Simulation summary

[DFT-r2SCAN] Rh2Pt7 (space group P-31m), Co substituting for Pt (next to 6 Pt and 6 Rh), 1 in 21: spin polarisation near the Fermi level = -4.76 %, largest local spin magnetic moment μ_spin = 2.343 μB
[DFT-PBEsol] CuFr2F6 (space group Fm-3m, #225), F_{i}× center, calculated in a cell of 36 atoms: spin polarisation near the Fermi level = 77.32 %, total magnetic moment per cell = 3 μB, largest local spin magnetic moment μ_spin = 0.478 μB
[DFT-HSE06] Ir3Ba2O9 (space group I23, #197), Co_{Ir} center, 1/6 substitution: spin polarisation near the Fermi level = -87.79 %, total magnetic moment per cell = 2 μB, largest local spin magnetic moment μ_spin = 0.921 μB
[DFT-PBEsol] Ni9Pt2Mn (0001) surface (space group P-3m1, #164), 18.6 Å thick layer (remark: doubtful): spin polarisation near the Fermi level = -56.58 %
[DFT (LDA)] In2NiPd9 (space group P4/mmm, #123) (remark: doubtful): spin polarisation near the Fermi level = -5.61 %, largest local spin magnetic moment μ_spin = 0.203 μB
[DFT (LDA)] V4Co3CaO12 (space group Im-3, #204), Vac_{V}× center, calculated in a cell of 40 atoms (remark: doubtful: the cells may be in different spin or electronic states, so their differences needn't come from the stated change): spin polarisation near the Fermi level = -74.34 %, total magnetic moment per cell = 15.55 μB, largest local spin magnetic moment μ_spin = 2.411 μB
[DFT-r2SCAN] Sr3Mn2FeO9 (space group P3m1), Na substituting for Sr (site 2 of 3), 1 in 9: spin polarisation near the Fermi level = 39.27 %, total magnetic moment per cell = 11 μB, largest local spin magnetic moment μ_spin = 2.906 μB
[DFT-PBEsol] Sn2TiIn3O6 (space group C2/m, #12) (remark: doubtful): spin polarisation near the Fermi level = -0.86 %
[DFT-r2SCAN] LaSnO, (100) film, about 10 Å thick (on the ordered crystal's own axes), with Gd for the outermost La: spin polarisation near the Fermi level = -0.88 %, largest local spin magnetic moment μ_spin = 6.891 μB
[DFT-r2SCAN] TlEr (110) surface (space group Pm-3m, #221), 5.3 Å thick layer: spin polarisation near the Fermi level = -67.34 %, largest local spin magnetic moment μ_spin = 2.827 μB
[DFT-r2SCAN] RhPd3Te6 (space group R3), Fe substituting for Pd (site 2 of 3), 1 in 12: spin polarisation near the Fermi level = -4.81 %, total magnetic moment per cell = 2.323 μB, largest local spin magnetic moment μ_spin = 2.399 μB
[r2SCAN+rVV10] SnNiMn (110) surface (space group F-43m, #216), 8.2 Å thick layer (remark: doubtful): spin polarisation near the Fermi level = 23.15 %
[DFT-r2SCAN] MnZnAsO (space group P4mm, #99), As_{i}× center, calculated in a cell of 32 atoms: spin polarisation near the Fermi level = 17.54 %, total magnetic moment per cell = 0.958 μB, largest local spin magnetic moment μ_spin = 4.100 μB
[DFT-PBEsol] Cu5Ni3Pt2 (space group P-6m2, #187), Au_{Ni} center (site 2 of 2), 16.7% Au doping (remark: doubtful): spin polarisation near the Fermi level = -14.45 %, total magnetic moment per cell = 0.883 μB
[DFT-PBEsol] Sc3MgS (space group Pm-3m, #221), Mn_{Mg} center, 1/8 substitution: spin polarisation near the Fermi level = -3.78 %, total magnetic moment per cell = 3.287 μB, largest local spin magnetic moment μ_spin = 3.995 μB
[MS-B86bl] CoIn5 (space group I4/mcm), (100) surface, 3.5 Å film: spin polarisation near the Fermi level = 18.21 %, largest local spin magnetic moment μ_spin = 0.765 μB
[DFT-PBEsol] NiCu (space group P63/mmc), neutral Ni vacancy, 36-atom cell: spin polarisation near the Fermi level = -20.48 %, largest local spin magnetic moment μ_spin = 0.338 μB
[DFT-PBEsol] Ni3Fe2Mn (010) surface (space group Amm2, #38), 5.2 Å thick layer (remark: doubtful): spin polarisation near the Fermi level = -43.83 %
[DFT-HSE06] In3Ni2 (space group P-3m1, #164), Mn_{In} center (11-fold site), 1/18 substitution: spin polarisation near the Fermi level = -0.46 %, total magnetic moment per cell = 4.554 μB, largest local spin magnetic moment μ_spin = 4.409 μB
[DFT-PBEsol] VHf2Ba3O9 (space group P-3m1, #164), Vac_{Hf}× center, calculated in a cell of 30 atoms: spin polarisation near the Fermi level = -32.49 %, total magnetic moment per cell = 1.909 μB, largest local spin magnetic moment μ_spin = 0.405 μB
[rVV10] Co2Te2ClBr (space group Pmm2, #25), V_{Te}× center (site 2 of 2), calculated in a cell of 24 atoms: spin polarisation near the Fermi level = -25.67 %, total magnetic moment per cell = 4.511 μB, largest local spin magnetic moment μ_spin = 1.534 μB
[DFT-r2SCAN] Hf2NbMn8Al (space group P3m1): spin polarisation near the Fermi level = 16.10 %, largest local spin magnetic moment μ_spin = 2.456 μB
[r2SCAN+D3(BJ)-ATM] VTiO4 (space group Pmma, #51): spin polarisation near the Fermi level = 99.53 %, largest local spin magnetic moment μ_spin = 0.911 μB
[r2SCAN+D4] InCd6CuO8 (space group P-42m, #111), Ga_{Cd} center (site 3 of 3), 1/12 substitution (remark: doubtful): spin polarisation near the Fermi level = -18.44 %
[DFT-HSE06] Al3CuCo2 (110) surface (space group P4/mmm, #123), 4.0 Å thick layer (remark: doubtful): spin polarisation near the Fermi level = -10.56 %
[DFT-r2SCAN] PdMnP (100) surface (space group P4/nmm, #129), 7.3 Å thick layer: spin polarisation near the Fermi level = 2.72 %, largest local spin magnetic moment μ_spin = 3.810 μB
[DFT-PBEsol] ScZrCo2 (space group Fm-3m): spin polarisation near the Fermi level = 6.50 %
[DFT-PBEsol] C15 Fe2Yb (space group Fd-3m, #227), Fe_{Yb}× center, calculated in a cell of 24 atoms: spin polarisation near the Fermi level = -35.25 %, total magnetic moment per cell = 30.02 μB, largest local spin magnetic moment μ_spin = 2.881 μB
[DFT-r2SCAN] TiTl2LiCl6 (space group R-3, #148): spin polarisation near the Fermi level = 99.95 %, largest local spin magnetic moment μ_spin = 0.880 μB
[DFT-r2SCAN] CaLa2CrO6 (space group R-3), V substituting for Cr, 1 in 4: spin polarisation near the Fermi level = 97.25 %, total magnetic moment per cell = 7 μB, largest local spin magnetic moment μ_spin = 2.031 μB
[DFT-PBEsol] Mo3RuFe8 (space group P3m1), neutral Mo vacancy (next to 12 Fe, 1 Mo and 3 Ru), 36-atom cell (remark: doubtful: the cells may be in different spin or electronic states, so their differences needn't come from the stated change): spin polarisation near the Fermi level = 3.24 %, total magnetic moment per cell = 16.25 μB, largest local spin magnetic moment μ_spin = 1.369 μB
[DFT-r2SCAN] VIn2MgO6 (space group R3, #146), Vac_{O}× center (4-fold site), calculated in a cell of 40 atoms: spin polarisation near the Fermi level = 99.69 %, total magnetic moment per cell = 4 μB, largest local spin magnetic moment μ_spin = 0.844 μB